Simulation summary

W-N cleavage by aqueous HF2⁻ etchant on surface-oxidized W nitride (surface cluster model WO2(OH)-NHWO2OH), 3 extra explicit H2O, [etchant] = 1 M, incoming ligand coordinates to the metal first | ωB97M-V/C-PCM//B3LYP-D4 (remark: this method missed its lab check; the metal has fewer neighbors than in many solids, so may react far more easily than its film; the metal may hold too few waters; ωB97M-V's barriers on metals are below measured ones; forms with a further bridge, which can be much lower, were left out) | Δ‡G at 25 °C (greatest increase from the reactants or any preceding local minimum) 35.5 kJ mol⁻¹ | common logarithm of the transition-state theory (TST) rate per bond per second in 1 molar etchant at 25 °C 6.6
the aqueous cleavage of the Sc-N bond of ScCl2(H2O)-NHSc(OH)2(H2O) (a cluster model of ScN) by H2O2 (keeping its O-O bond), 3 further explicit waters, etchant at 1 mol/L, a path on which the metal first binds the new group | LC-ωPBE-D3(BJ)/SMD//B3LYP-D4 (remark: this method missed its lab check; rough, as its top isn't a saddle; the metal has fewer neighbors than in many solids, so may react far more easily than its film; the metal may hold too few waters; ωB97M-V's barriers on metals are below measured ones; forms with a further bridge, which can be much lower, were left out) | Δ‡G at 25 °C (greatest increase from the reactants or any preceding local minimum) 61.7 kJ mol⁻¹ | common logarithm of the transition-state theory (TST) rate per bond per second in 1 molar etchant at 25 °C 2.0